DFT results

| Crystal | Symmetry | Case | Method | Result |
|---|---|---|---|---|
| HgSnCO | R3m | - | DFT-r2SCAN | a-axis length 3.577 Å; unit cell dimension c 18.04 Å |
| InS | - | sheet | DFT-PBEsol | a-axis length 3.833 Å; ⟨dNN⟩ 2.514 Å; out-of-plane distance between the outermost atoms 5.156 Å; mean bond length at the S site for 3-fold coordination 2.514 Å |
| rhombohedral ordered RuGe0.75Si0.25 | R3 | - | DFT-PBEsol | a-axis length 6.813 Å; unit cell dimension c 8.238 Å |
| TaC | - | (110) film, about 8 Å thick | DFT-PBEsol | a-axis length 3.389 Å; unit cell dimension b 4.793 Å; ⟨dNN⟩ 2.033 Å; out-of-plane distance between the outermost atoms 6.908 Å |